DFT results

According to ωB97M-V/SMD//B3LYP-D4 with no outer waters, [Ga(OH)3(H2O)2]⁰(aq) (trigonal-bipyramidal geometry, singlet state) has a q_IAO(Ga) of 1.33 e, an average IAO charge per hydroxide ligand of -0.57 e, an average IAO charge per water ligand of 0.19 e and an IAO partial charge of the most positively charged hydrogen atom of 0.437 e.
At the ωB97M-V/SMD//B3LYP-D4 with no outer waters level, the aqueous [Ga(C6H5N3)(H2O)5]³⁺ ion (octahedral, singlet, ligand bound by 1 ring N, protonated at ring N; ligand, in any protonation state: benzotriazole) shows a q_IAO(Ga) of 1.38 e, an intrinsic atomic orbital charge on the benzotriazole ligand of 0.36 e, an average IAO charge per water ligand of 0.25 e and an IAO partial charge of the most positively charged hydrogen atom of 0.458 e.
At the ωB97M-V/SMD//B3LYP-D4 with no outer waters level, aqueous [Ga(C6H5N3)(OH)(H2O)4]²⁺ (octahedral, singlet, ligand bound by 1 ring N, protonated at ring N; ligand, in any protonation state: benzotriazole) shows a q_IAO(Ga) of 1.32 e, an intrinsic atomic orbital charge on the benzotriazole ligand of 0.33 e, a partial charge on the hydroxide ligand from intrinsic atomic orbital analysis of -0.55 e, an average IAO charge per water ligand of 0.22 e and an IAO partial charge of the most positively charged hydrogen atom of 0.449 e.
According to ωB97M-V/SMD//B3LYP-D4 with no outer waters, aqueous [Ga(C3H2O4)2(H2O)2]⁻ (octahedral, singlet, ligand bound by 4 carboxyl O; ligand, in any protonation state: malonate) has a q_IAO(Ga) of 1.28 e, a mean intrinsic atomic orbital charge per malonate ligand of -1.35 e, an average IAO charge per water ligand of 0.21 e and an IAO partial charge of the most positively charged hydrogen atom of 0.442 e.
At the ωB97M-V/SMD//B3LYP-D4 with no outer waters level, [Ga(C3H2O4)(OH)(H2O)3]⁰(aq) (octahedral, singlet, ligand bound by 2 carboxyl O; ligand, in any protonation state: malonate) shows a q_IAO(Ga) of 1.31 e, an intrinsic atomic orbital charge on the malonate ligand of -1.35 e, an average IAO charge per water ligand of 0.20 e, a partial charge on the hydroxide ligand from intrinsic atomic orbital analysis of -0.56 e and an IAO partial charge of the most positively charged hydrogen atom of 0.441 e.
According to ωB97M-V/SMD//B3LYP-D4 with no outer waters, the aqueous [GaF6]³⁻ ion (octahedral, S = 0) has a q_IAO(Ga) of 1.35 e and an IAO atomic charge averaged over the F ligands of -0.73 e.